Simulation summary

| Compound | Space group | Theory | Result |
|---|---|---|---|
| MnGa$_{2}$Si$_{3}$ | P2$_{1}$/c | DFT-r2SCAN | E$_{form}$ 0.02 eV/atom |
| WCoBe | Imma | DFT-r2SCAN | density 12.38 g/cc; energy relative to competing phases 16 meV per atom; E$_{coh}$ 5.64 eV/atom; density of states at the Fermi level 0.60 per eV per atom |
| LaZnPO | P4/nmm | DFT-r2SCAN | shear modulus μ 45 GPa; Young's modulus 113 GPa |
| Sc$_{2}$SnSe$_{5}$ | P2/c | r2SCAN+rVV10 | magnetization M 0.00 μB per atom |
| InTi$_{4}$N$_{5}$ | P$\bar{3}$1m | DFT-r2SCAN | density 5.54 g/cc; energy relative to competing phases 44 meV per atom; E$_{coh}$ 6.07 eV/atom; density of states at the Fermi level 0.25 per eV per atom |
| Mn$_{2}$Zn$_{3}$Sb$_{4}$ | Pm | r2SCAN+rVV10 | density 6.56 g/cc; energy relative to competing phases 59 meV per atom; E$_{coh}$ 2.65 eV/atom; density of states at the Fermi level 0.29 per eV per atom |
| NbW$_{2}$Mn$_{4}$B$_{4}$ | I4/mmm | DFT-r2SCAN | shear modulus μ 160 GPa; Young's modulus 403 GPa |
| W$_{2}$Si$_{2}$O$_{7}$ | C2/m | r2SCAN+U | shear modulus μ 69 GPa; Young's modulus 184 GPa |